We ran r²SCAN on Ru-site Ag (Ag_Ru) (site 2 of 4) in Co4CuRu2 (space group P3m1) (25% Ag-doped) and found that its D(E) averaged from about 0.4 eV below to about 0.4 eV above E_F is 0.851 states/eV per atom, its spin polarization near the Fermi level is -30.46 %, its net spin magnetization integrated over the cell is 14.27 μ_B and its largest local spin magnetic moment μ_spin is 1.957 μ_B. We ran N12 on F substituting for O (4-fold site) in Ti3O4 (space group I4/mmm) (1 in 20) and found that its D(E) averaged from about 0.4 eV below to about 0.4 eV above E_F is 0.438 states/eV per atom. When N-site O (O_N) (site 1 of 3) in Al5InN3P3 (space group P3m1) (substitution level 1/12) is calculated with GGA-PBEsol, the D(E) averaged from about 0.4 eV below to about 0.4 eV above E_F is 0.143 states/eV per atom. When a neutral Zn-on-Fe antisite defect (Zn_Fe) in FeY4Zn3 (space group P4/mmm) (supercell of 32 atoms) is calculated with GGA-PBEsol, the D(E) averaged from about 0.4 eV below to about 0.4 eV above E_F is 0.985 states/eV per atom, the spin polarization near the Fermi level is -21.27 % and the largest local spin magnetic moment μ_spin is 1.302 μ_B. We ran HSE on a neutral Au-site vacancy (V_Au) in AuBi2Ca (space group P4/nmm) (supercell of 32 atoms) and found that its D(E) averaged from about 0.4 eV below to about 0.4 eV above E_F is 0.473 states/eV per atom. When In-site Cd (Cd_In) (14-fold site) in In3Sc2Sr (space group P4/mmm) (substitution level 1/12) is calculated with HSE, the D(E) averaged from about 0.4 eV below to about 0.4 eV above E_F is 0.506 states/eV per atom. When Heusler Co2MnSn is calculated with optB86b-vdW, the D(E) averaged from about 0.4 eV below to about 0.4 eV above E_F is 0.432 states/eV per atom, the spin polarization near the Fermi level is 48.80 % and the largest local spin magnetic moment μ_spin is 3.103 μ_B. Measurements on Co2MnSn (Fm-3m) find an ordered moment of 3.6 μB (L2_1, for Mn). When Pd12V (space group Im-3) is calculated with r²SCAN+SOC, the D(E) averaged from about 0.4 eV below to about 0.4 eV above E_F is 1.189 states/eV per atom. We ran GGA-PBEsol on a neutral C interstitial defect (C_i) in Au6Cu (space group P4/mmm) (supercell of 28 atoms) and found that its D(E) averaged from about 0.4 eV below to about 0.4 eV above E_F is 0.291 states/eV per atom. We ran r²SCAN on a neutral Sr-site vacancy (V_Sr) in O6SrTa3 (space group R3m) (supercell of 50 atoms) and found that its D(E) averaged from about 0.4 eV below to about 0.4 eV above E_F is 0.382 states/eV per atom. We ran r²SCAN+SOC on Au-site In (In_Au) in AuCa2Pt (space group P4/mmm) (substitution level 1/8) and found that its D(E) averaged from about 0.4 eV below to about 0.4 eV above E_F is 0.434 states/eV per atom. We ran vdW-DF2 on CuPV6 (space group P3) and found that its D(E) averaged from about 0.4 eV below to about 0.4 eV above E_F is 1.163 states/eV per atom. When Al4Mn8Ta3Ti (space group Pm-3m) is calculated with GGA-PBEsol, the D(E) averaged from about 0.4 eV below to about 0.4 eV above E_F is 0.754 states/eV per atom, the spin polarization near the Fermi level is -75.66 %, the largest local spin magnetic moment μ_spin is 1.282 μ_B, the MAE (positive for easy axis) is 0.000 meV per atom, the K_u is 0.000 MJ/m³ and the orbital moment m_orb of the most strongly magnetic element is 0.019 μ_B. When a neutral Ag-on-Ga antisite (site 1 of 2) in Ag12Ga3Sn (space group P4/mmm) (32-atom cell) is calculated with r²SCAN+SOC (remark: doubtful), the D(E) averaged from about 0.4 eV below to about 0.4 eV above E_F is 0.322 states/eV per atom. We ran r²SCAN on a neutral Sn vacancy in SnGePbSi5 (space group Cm) (32-atom cell) and found that its D(E) averaged from about 0.4 eV below to about 0.4 eV above E_F is 0.232 states/eV per atom. When Mn2Pd9Y (space group P4/mmm) is calculated with r²SCAN+rVV10 (remark: not the ground state), the D(E) averaged from about 0.4 eV below to about 0.4 eV above E_F is 0.710 states/eV per atom, the spin polarization near the Fermi level is -12.73 % and the largest local spin magnetic moment μ_spin is 4.265 μ_B. When SSe7V4 (space group P3m1) is calculated with rVV10, the D(E) averaged from about 0.4 eV below to about 0.4 eV above E_F is 0.622 states/eV per atom, the spin polarization near the Fermi level is 33.46 %, the largest local spin magnetic moment μ_spin is 1.064 μ_B and the mixing energy relative to VSe2 and VS2 in the P-3m1 structure is -5.793 meV per atom. When AlC2W (space group P3m1) is calculated with HLE17, the D(E) averaged from about 0.4 eV below to about 0.4 eV above E_F is 0.455 states/eV per atom. When a neutral Nb-site vacancy (V_Nb) in NbTa6 (space group R-3) (supercell of 35 atoms) is calculated with HSE, the D(E) averaged from about 0.4 eV below to about 0.4 eV above E_F is 1.044 states/eV per atom. When Pb-site Co (Co_Pb) in O2Pb (space group Pnma) (substitution level 1/8) is calculated with GGA-PBEsol, the D(E) averaged from about 0.4 eV below to about 0.4 eV above E_F is 0.169 states/eV per atom, the spin polarization near the Fermi level is -57.49 %, the net spin magnetization integrated over the cell is 1.203 μ_B and the largest local spin magnetic moment μ_spin is 0.709 μ_B. We ran r²SCAN on Ge-site Pt (Pt_Ge) in hexagonal GeMn3 (space group P6_3/mmc) (substitution level 1/6) and found that its D(E) averaged from about 0.4 eV below to about 0.4 eV above E_F is 0.733 states/eV per atom, its spin polarization near the Fermi level is -36.41 %, its net spin magnetization integrated over the cell is 63.98 μ_B and its largest local spin magnetic moment μ_spin is 3.721 μ_B. We ran GGA-PBEsol on Nb substituting for Ta (10-fold site) in Ta2RuSi2 (space group C2/m) (1 in 12) and found that its D(E) averaged from about 0.4 eV below to about 0.4 eV above E_F is 0.470 states/eV per atom. When CuPt7 (space group Fm-3m) is calculated with rev-vdW-DF2, the D(E) averaged from about 0.4 eV below to about 0.4 eV above E_F is 1.171 states/eV per atom. We ran HSE on a neutral In vacancy (next to 6 Ag and 2 In) in Sr3Ag8In3 (space group C2/m) (28-atom cell) and found that its D(E) averaged from about 0.4 eV below to about 0.4 eV above E_F is 0.384 states/eV per atom.